DFT results

## quartz (silicon dioxide) [P3221, #154], H_i–P_Si, charge +1, spin 1/2, about C1 symmetry, nucleus: O with 2 Si at 1.61 to 1.63 Å, 2.85 Å from the atom with the most spin
PBEsol on HSE06 geometries results
remark: this charge is never the stable one
¹⁷O hyperfine coupling (A_xx + A_yy + A_zz)/3: -5.30 MHz
anisotropic ¹⁷O hyperfine coupling constant b (A∥ = a + 2b): -2.26 MHz
¹⁷O quadrupolar coupling constant C_Q: -4.88 MHz
spin density integrated over the atom's Voronoi cell: 0.020 electrons